Calculated properties

- CoCr4MnSe8 [F-43m, No. 216]: HSE06 (remark: not the ground state) theoretical bandgap 1.19 eV
- 6H-SiC [P63mc], -0.5% biaxial strain in the (10-10) plane: HSE06 theoretical bandgap 2.91 eV; vs expt.: unstrained SiC (6H, P63mc): band gap 3.0 eV (300 K)
- ordered NiSn1.25Ge0.75 [P-43m, No. 215]: PBEsol theoretical bandgap 0.00 eV
- Sb4O2S2TeSe [Cm], +1% uniaxial strain along [010]: GW (G0W0 from r2SCAN) theoretical bandgap 1.35 eV
- 2H delafossite CuO2Y, at p = 2.5 GPa: AM05 theoretical bandgap 2.79 eV; vs expt.: CuO2Y (phase not stated) at ambient pressure: optical gap 3.5 eV
- Ge4TiV [F222, No. 22]: HSE06 theoretical bandgap 0.00 eV
- Zn4BiTeSBr [I-4m2]: r2SCAN theoretical bandgap 0.00 eV
- C2Mg2ScSn2Ti3 [Fmmm, No. 69]: HSE06 theoretical bandgap 0.00 eV